Crystal	Symmetry	Case	Method	Defect formation enthalpy ΔHf [eV]
ZnAlAsSe	R3m	neutral Se vacancy, Se-rich	DFT (r2SCAN)	4.06
Sm2PdO4	#64	neutral missing oxygen atom (v(O)), O-rich	DFT (r2SCAN)	2.18
CuSc5Se4	#87	neutral missing selenium atom (v(Se)), Se-rich	DFT (r2SCAN)	4.51
Ta3Zn3N	Fd-3m	neutral N vacancy, N-rich	DFT (r2SCAN)	3.14
Cu4Te3Se	Pmm2	neutral Cu vacancy, Cu-rich	DFT (r2SCAN)	0.29
ZnInAsTe	#160	neutral missing zinc atom (v(Zn)), Zn-rich	r2SCAN+rVV10	2.45
Ag2CuSbTe4	#121	neutral missing silver atom (v(Ag)), Ag-rich	r2SCAN+rVV10	0.31
SnSbTe3	#11	neutral missing tellurium atom (v(Te)), Te-rich	r2SCAN+rVV10	0.96